L12 Co3Pt
functional: DFT-r2SCAN
total magnetic moment per atom: 1.59 Bohr magnetons per atom

KCuTiTe3 in P21/m, #11
functional: r2SCAN+rVV10
compression modulus: 29 GPa

Pd8AuBi2 in C2/m, #12
functional: r2SCAN+rVV10
total magnetic moment per atom: 0.00 Bohr magnetons per atom

La2Rh2Cd in P4/mbm, #127
functional: DFT-r2SCAN
heat of formation: -0.67 eV atom⁻¹

inverse trirutile V2WO6
functional: DFT-r2SCAN
elongation of the Wulff polyhedron: 1.52
Wulff shape flatness: 1
Wulff area fraction of the main facet family: 61 %
area-weighted mean surface energy from the Wulff construction: 1.05 J m-2
ΔEf (5 nm particle): -2.446 eV atom⁻¹

CaAgZn in C2/m, #12
functional: r2SCAN+rVV10
mass per unit volume: 5.51 g/cc
decomposition energy ΔEd (compound minus competing phases): 2 meV per atom
energy of cohesion: 2.64 eV atom⁻¹
density of states at the Fermi energy: 0.53 per eV per atom

La5CuBi3 in P63/mcm, #193, (10-12) facet
functional: DFT-PBEsol
work function Φ: 3.16 eV

YGa7(BF4)8 in I-42m, #121
functional: DFT-r2SCAN
cell volume per atom: 17.5 Å3/atom

Nd3BiTe2 in Cmmm, #65
functional: r2SCAN+rVV10
shear modulus: 31 GPa
elastic modulus (E): 80 GPa

Sc4AlN3 in P63/mmc, (10-10) surface
functional: the study of a molecule's splitting in DFT (r2SCAN, on a path from the gas that only a learned potential relaxed)
remark: on (10−10)
dissociative adsorption barrier of gas-phase H2 (r2SCAN): 0 eV

SrCa3Ni4(SO4)8 in C2, #5, (11-1) facet
functional: DFT-r2SCAN
surface energy per unit area: 0.62 J m-2

BiScO4 in P2/c, (100) surface
functional: DFT-r2SCAN
surface energy per unit area: 1.07 J m-2